a-Zn0.42Ga0.3Sn0.14W0.14O1.57
functional: r2SCAN+rVV10
remark: a learned potential made the glass
harmonic heat capacity (100 K): 0.191 J/(g K)
harmonic heat capacity (150 K): 0.274 J/(g K)
harmonic heat capacity (200 K): 0.337 J/(g K)
harmonic heat capacity (250 K): 0.385 J/(g K)
harmonic heat capacity (300 K): 0.420 J/(g K)
harmonic heat capacity (400 K): 0.467 J/(g K)

a-Ge25In13Se62
functional: r2SCAN+rVV10
remark: a learned potential made the glass
harmonic heat capacity (500 K): 0.298 J/(g K)
harmonic heat capacity (600 K): 0.300 J/(g K)

a-Al0.66Nb0.27Hf0.07O1.805
functional: r2SCAN+rVV10
remark: a learned potential made the glass
harmonic heat capacity (500 K): 0.708 J/(g K)
harmonic heat capacity (600 K): 0.741 J/(g K)

a-Hf26.2La6.5Si1.7O65.6
functional: r2SCAN+rVV10
remark: a learned potential made the glass
harmonic heat capacity (500 K): 0.335 J/(g K)
harmonic heat capacity (600 K): 0.346 J/(g K)

a-Ti0.61Ta0.33Nb0.06O2.195
functional: r2SCAN+rVV10
remark: a learned potential made the glass
harmonic heat capacity (100 K): 0.175 J/(g K)
harmonic heat capacity (150 K): 0.272 J/(g K)
harmonic heat capacity (200 K): 0.348 J/(g K)
harmonic heat capacity (250 K): 0.407 J/(g K)
harmonic heat capacity (300 K): 0.450 J/(g K)
harmonic heat capacity (400 K): 0.507 J/(g K)

a-Ge32Sb34Te34
functional: r2SCAN+rVV10
remark: a learned potential made the glass
harmonic heat capacity (500 K): 0.228 J/(g K)
harmonic heat capacity (600 K): 0.229 J/(g K)

a-Hf0.82Y0.1La0.08O1.91
functional: r2SCAN+rVV10
remark: a learned potential made the glass
harmonic heat capacity (500 K): 0.331 J/(g K)
harmonic heat capacity (600 K): 0.341 J/(g K)

a-Hf0.77Al0.12Ti0.11O1.94
functional: r2SCAN+rVV10
remark: a learned potential made the glass
harmonic heat capacity (100 K): 0.124 J/(g K)
harmonic heat capacity (150 K): 0.188 J/(g K)
harmonic heat capacity (200 K): 0.239 J/(g K)
harmonic heat capacity (250 K): 0.278 J/(g K)
harmonic heat capacity (300 K): 0.307 J/(g K)
harmonic heat capacity (400 K): 0.345 J/(g K)

a-Hf0.76Ta0.17Zr0.07O2.085
functional: r2SCAN+rVV10
remark: a learned potential made the glass
harmonic heat capacity (100 K): 0.118 J/(g K)
harmonic heat capacity (150 K): 0.176 J/(g K)
harmonic heat capacity (200 K): 0.221 J/(g K)
harmonic heat capacity (250 K): 0.255 J/(g K)
harmonic heat capacity (300 K): 0.280 J/(g K)
harmonic heat capacity (400 K): 0.313 J/(g K)

amorphous W64Y36 alloy
functional: DFT-r2SCAN
remark: a learned potential made the glass; the alloy has partly unmixed
harmonic heat capacity (500 K): 0.165 J/(g K)
harmonic heat capacity (600 K): 0.165 J/(g K)

amorphous Al57B22Ge16Ti5 oxide
functional: r2SCAN+rVV10
remark: a learned potential made the glass
harmonic heat capacity (500 K): 0.917 J/(g K)
harmonic heat capacity (600 K): 0.970 J/(g K)

a-Ge5Sb33Te62
functional: r2SCAN+rVV10
remark: a learned potential made the glass
harmonic heat capacity (500 K): 0.201 J/(g K)
harmonic heat capacity (600 K): 0.202 J/(g K)

amorphous Hf80Zr11Mg9 oxynitride with 35% N
functional: r2SCAN+rVV10
remark: a learned potential made the glass
harmonic heat capacity (100 K): 0.118 J/(g K)
harmonic heat capacity (150 K): 0.173 J/(g K)
harmonic heat capacity (200 K): 0.217 J/(g K)
harmonic heat capacity (250 K): 0.251 J/(g K)
harmonic heat capacity (300 K): 0.275 J/(g K)
harmonic heat capacity (400 K): 0.307 J/(g K)

amorphous Ge21Te51Se28
functional: r2SCAN+rVV10
remark: a learned potential made the glass
harmonic heat capacity (500 K): 0.240 J/(g K)
harmonic heat capacity (600 K): 0.241 J/(g K)

amorphous Si64N18C10H8 at 2.535 g/cm³
functional: r2SCAN+rVV10
remark: a learned potential made the glass
harmonic heat capacity (500 K): 0.940 J/(g K)
harmonic heat capacity (600 K): 0.989 J/(g K)

amorphous B23Cr9Fe68 alloy
functional: DFT-r2SCAN
remark: a learned potential made the glass
harmonic heat capacity (100 K): 0.235 J/(g K)
harmonic heat capacity (150 K): 0.337 J/(g K)
harmonic heat capacity (200 K): 0.400 J/(g K)
harmonic heat capacity (250 K): 0.441 J/(g K)
harmonic heat capacity (300 K): 0.468 J/(g K)
harmonic heat capacity (400 K): 0.499 J/(g K)

amorphous Fe74Si14Zr12 alloy
functional: DFT-r2SCAN
remark: a learned potential made the glass
harmonic heat capacity (100 K): 0.233 J/(g K)
harmonic heat capacity (150 K): 0.319 J/(g K)
harmonic heat capacity (200 K): 0.364 J/(g K)
harmonic heat capacity (250 K): 0.390 J/(g K)
harmonic heat capacity (300 K): 0.405 J/(g K)
harmonic heat capacity (400 K): 0.421 J/(g K)

a-As9Ge21Se70
functional: r2SCAN+rVV10
remark: a learned potential made the glass
harmonic heat capacity (500 K): 0.316 J/(g K)
harmonic heat capacity (600 K): 0.318 J/(g K)

amorphous Si77K14Mg9 oxide
functional: r2SCAN+rVV10
remark: a learned potential made the glass; the cells have voids
harmonic heat capacity (500 K): 0.954 J/(g K)
harmonic heat capacity (600 K): 1.01 J/(g K)

a-HfLaOxNy (Hf:La = 60:40, O:N = 54:46)
functional: r2SCAN+rVV10
remark: a learned potential made the glass
harmonic heat capacity (500 K): 0.303 J/(g K)
harmonic heat capacity (600 K): 0.311 J/(g K)

a-As21Ge41Se16Te22
functional: r2SCAN+rVV10
remark: a learned potential made the glass
harmonic heat capacity (100 K): 0.207 J/(g K)
harmonic heat capacity (150 K): 0.244 J/(g K)
harmonic heat capacity (200 K): 0.262 J/(g K)
harmonic heat capacity (250 K): 0.271 J/(g K)
harmonic heat capacity (300 K): 0.276 J/(g K)
harmonic heat capacity (400 K): 0.282 J/(g K)

a-Zr0.56Hf0.44O2
functional: r2SCAN+rVV10
remark: a learned potential made the glass
harmonic heat capacity (100 K): 0.139 J/(g K)
harmonic heat capacity (150 K): 0.215 J/(g K)
harmonic heat capacity (200 K): 0.275 J/(g K)
harmonic heat capacity (250 K): 0.319 J/(g K)
harmonic heat capacity (300 K): 0.351 J/(g K)
harmonic heat capacity (400 K): 0.391 J/(g K)

a-Ge31Sb34Te35
functional: r2SCAN+rVV10
remark: a learned potential made the glass
harmonic heat capacity (100 K): 0.180 J/(g K)
harmonic heat capacity (150 K): 0.204 J/(g K)
harmonic heat capacity (200 K): 0.214 J/(g K)
harmonic heat capacity (250 K): 0.220 J/(g K)
harmonic heat capacity (300 K): 0.223 J/(g K)
harmonic heat capacity (400 K): 0.226 J/(g K)

amorphous Zn42Ge30W20In8 oxide
functional: r2SCAN+rVV10
remark: a learned potential made the glass
harmonic heat capacity (500 K): 0.488 J/(g K)
harmonic heat capacity (600 K): 0.506 J/(g K)